r2SCAN molecular dynamics gives the Mg recoil in MgO in Fm$\bar{3}$m, no. 225 (primary knock-on atom with 6 bonds to O, given 81 eV of kinetic energy along [-1 -0.15 0.14], 12° from head-on with a bonded neighbor, aimed 0.4 Å wide of the O atom 2.0 Å ahead, one 184-atom simulation at 0 K) a number of magnesium vacancies remaining of 1, a number of oxygen vacancies remaining of 0.00, a final count of defect atoms (interstitials + shifted atoms + antisites) of 1, a like-atom replacement count of 1 and a final PKA distance d$_{final}$ from its starting site of 4.4 Å.